First-principles data

| Crystal | Space group | System | Functional | Remark | Result |
|---|---|---|---|---|---|
| HfZrO4 | Pc | N interstitial, polar orthorhombic phase, alternating Hf and Zr (001) planes, 0 charge state, 3-fold coordinated O site, C1 symmetry | r2SCAN | - | N-O bond distance at the defect site 1.350 Å; net integrated spin magnetization 1 Bohr magnetons |
| monoclinic HfO2 | P21/c | interstitial N, charge -1, at a 3-fold site of O, C1 symmetry | HSE06 at r²SCAN's lattice | the structure may be metastable in r2SCAN | N-O bond distance at the defect site 1.480 Å |
| clean TiN(100) surface | - | N atom (bonded to O, and to Ti of the surface) of intact adsorbed NO, areal coverage of 0.86 per square nanometer | r²SCAN+rVV10 | - | bonded N–O distance 1.32 Å; adsorbate–substrate bond distance d(N–Ti) 1.82 Å; perpendicular height above the outermost heavy atom of the adsorbate-free substrate 1.8 Å |
| beta-Ga2O3 | C2/m | substitutional N impurity at the O site, q = +2, 3-coordinate O site, point group C1 | r2SCAN | - | N-O bond distance at the defect site 1.366 Å; net integrated spin magnetization 1 Bohr magnetons |
| InGaZnO4 | P2/m | Al on Ga's site next to N on O's site, Ga and Zn ordered in rows, charge +2, C1 but nearly Cs symmetry | RPBE at r²SCAN's lattice | the defect has a further local mode, which wasn't calculated | N-O bond distance at the defect site 1.408 Å; average distance between the defect Al atom and 3 neighboring O atoms 1.778 Å |
| wurtzite ZnO | - | N interstitial, charge state +1, Cs symmetry | r2SCAN | - | N-O bond distance at the defect site 1.259 Å; net integrated spin magnetization 2 Bohr magnetons |